First-principles data

Crystal & Space group & Case & Method & Remark & Result \\
\hline
TaBa$_2$P$_3$ & Cmcm & - & r²SCAN & - & atomic volume 27.3 Å3/atom \\
IrMnO$_4$ & Cmmm & - & r²SCAN & - & maximum local magnetic moment 2.71 μ_B; magnetization 0.40 T; absolute DOS spin polarization at E$_F$ 65 %; energetic preference for ferromagnetism over the lowest-lying alternative ordering 17 meV per magnetic atom \\
InLaN$_2$ & R$\bar{3}$m & - & r²SCAN & - & ρ 7.60 g/cm3; energy above the convex hull of competing phases 96 meV per atom; cohesion energy 4.69 eV per atom \\
Pb$_2$Zr & P6$_2$22 & - & HSE & - & ρ 11.33 g/cm3; energy above the convex hull of competing phases 80 meV per atom \\
Ti$_8$B$_{16}$H & P3m1 & - & r²SCAN & - & atomic volume 8.2 Å3/atom \\
Ir$_2$LaSi$_2$ & I4/mmm & (001) surface plane & r2SCAN+rVV10 & - & surface energy per unit area 1.65 J/m^2 \\
Mg2GaGe2P5 & C2221 & - & HSE & - & calculated E$_g$^dir 2.21 eV; calculated E$_g$ (with SOC) 2.07 eV \\
In$_8$Te$_{12}$S$_3$ & C2/c & - & r2SCAN+rVV10 & - & atomic volume 32.3 Å3/atom \\
WV$_6$Se$_{11}$S$_3$ & R3 & - & r2SCAN+D4 & - & atomic volume 20.1 Å3/atom \\
MoLaO$_4$ & C2/c & - & r2SCAN+U & - & net magnetization 0.00 μB/atom \\
TcCu$_8$Bi$_7$O$_8$Se$_8$ & P4mm & - & r²SCAN & the magnetic order is undecided & maximum local magnetic moment 2.15 μ_B; magnetization 0.08 T \\
Li$_6$Bi$_8$O$_{24}$ & P$\bar{1}$ & - & HSE & - & calculated VBM–CBM gap 1.93 eV \\
carborundum & P6$_3$ & - & r²SCAN & - & net magnetization 0.00 μB/atom \\
Cd$_7$Tl$_2$Te$_{10}$ & C2 & - & HSE & - & calculated VBM–CBM gap 0.97 eV \\
Ta$_5$Tm$_6$C$_{11}$ & R$\bar{3}$m & - & r²SCAN & - & ρ 11.98 g/cm3; energy above the convex hull of competing phases 39 meV per atom; density of states at the Fermi level 0.16 per eV per atom \\
ScYSe$_3$ & Fddd & - & r2SCAN+rVV10 & - & E$_b$ (hydrogenic donor) 20.8 meV; donor Bohr radius 16.9 Å; ε$_{static}$ (point-charge screening) 20.0 \\